Calculated properties

LDA predicts that Cd₆Au in R3̄, #148 has a D(E) averaged from about 0.2 eV below to about 0.2 eV above EF of 0.299 states/eV per atom.
r2SCAN predicts that TiMoTaC₃ in P3m1, #156 (at 12 GPa) has an a of 3.068 angstrom, a unit-cell edge length c of 7.503 angstrom, a calculated density of 9.794 g/cm³, a mean distance to the closest neighbouring atom of 2.160 angstrom, a shortest center-to-vertex distance in the Ti coordination polyhedron of 2.136 angstrom and a maximum first-shell Ti–neighbour separation r_max of 2.171 angstrom.